Ho2V2O7 in Fd-3m; HSE (remark: 4f moments left out); net magnetic moment μ: 0.2 μB/atom
monoclinic HgPt4Te3 in Cm; r²SCAN; mean atomic volume: 23 Å³ per atom
tetragonal ordered AlSb0.5P0.5 in P-4m2, (112) slab; r²SCAN+rVV10; surface energy γ: 0.8 J m-2
monoclinic Al2GeO5 in C2/c, (001) slab; r²SCAN; surface energy γ: 1.6 J m-2
orthorhombic CdCeN6Zr3 in Cmc21; r²SCAN; density ρ: 7.03 g/cm3; cohesion energy: 6.06 eV per atom
tetragonal Al6Co8NaSi2Sr2 in P4/mmm; r²SCAN (remark: the magnetic order is undecided); maximum local magnetic moment: 0.60 μ_B; magnetisation μ0M: 0.01 T; unsigned degree of spin polarisation at EF: 14 %; ferromagnetic stabilization energy relative to the lowest competing magnetic order: -4 meV per magnetic atom
rhombohedral Al7KMgNb8O48Sr15 in R3m; r²SCAN; mean atomic volume: 12 Å³ per atom
rhombohedral Cl6Ge2H7NO in R3; r²SCAN+rVV10; net magnetic moment μ: 0.0 μB/atom
Hf3Ti3C4Bi2 in P3m1, (0001) surface; r²SCAN; surface energy γ: 0.6 J m-2
trigonal S14V7Y in P-3; r²SCAN; mean atomic volume: 20 Å³ per atom
tetragonal CaO2Y2 in I4/mmm; r²SCAN+rVV10; net magnetic moment μ: 0.0 μB/atom
orthorhombic Ca3Nb4O13Rb in Pmc21, no spin; r²SCAN; density ρ: 4.51 g/cm3; cohesion energy: 6.39 eV per atom; Fermi-level density of states: 0.093 per eV per atom